Calculated properties

NiTi(100) surface [Pnma, #62], 10.2 Å thin film; DFT (PBEsol); DOS within ~0.2 eV of EF: 1.083 states/eV per atom
MoNbS4 [Cm, #8], two-dimensional structure, 2L; DFT-LDA; DOS within ~0.2 eV of EF: 0.560 states/eV per atom
SrPtAs, (11-20) film, about 11 Å thick (on the ordered crystal's own axes), with Na for the outermost Sr; MS1; DOS within ~0.2 eV of EF: 0.535 states/eV per atom
magnesium silicide(10-10) surface [P-62m, #189], 12.2 Å thin film; hybrid DFT (HSE06); DOS within ~0.2 eV of EF: 0.182 states/eV per atom
Ni2AlP [P21/c], (001) surface, 7.8 Å film; DFT (r2SCAN); DOS within ~0.2 eV of EF: 0.576 states/eV per atom
Ag2Ba3Sn2(010) surface [C2/m, #12], 12.4 Å thin film; hybrid DFT (HSE06); DOS within ~0.2 eV of EF: 0.436 states/eV per atom
Al3CoTi4(010) surface [Cm, #8], 4.5 Å thin film; r²SCAN+rVV10; DOS within ~0.2 eV of EF: 0.531 states/eV per atom; spin polarization ratio near the Fermi energy: 24.10 %; maximum spin magnetic moment on a single atom: 1.724 Bohr magnetons
La3IrSn3Ge2 [P-62m]; mBEEF; DOS within ~0.2 eV of EF: 0.548 states/eV per atom
CaGa3Rh(100) surface [I4mm, #107], 8.4 Å thin film; optB88-vdW; DOS within ~0.2 eV of EF: 0.565 states/eV per atom
InRh3(100) surface [Pmmn, #59], 4.5 Å thin film; rMS-RPBEl; DOS within ~0.2 eV of EF: 0.925 states/eV per atom
CaScZnGa, (110) film, about 7 Å thick, with La for the outermost Ca; vdW-DF-cx; DOS within ~0.2 eV of EF: 0.867 states/eV per atom
NbNi2Pt6, thin (100)-oriented layer, ca. 11 Å thick, in the ordered crystal's own setting, outermost Pt sites occupied by Au; hybrid DFT (HSE06); DOS within ~0.2 eV of EF: 0.436 states/eV per atom
Y2C [P-3m1], (11-20) surface, 5.3 Å film; r²SCAN+SOC; DOS within ~0.2 eV of EF: 0.744 states/eV per atom
In2SnSrZn [I4mm, #107]; r²SCAN+D3(BJ); DOS within ~0.2 eV of EF: 0.221 states/eV per atom
AsNiTi2(010) surface [P2_1/m, #11], 7.1 Å thin film; DFT-LDA; DOS within ~0.2 eV of EF: 1.152 states/eV per atom
LaSSeY(11-20) surface [R3m, #160], 4.0 Å thin film; DFT-LDA; DOS within ~0.2 eV of EF: 0.933 states/eV per atom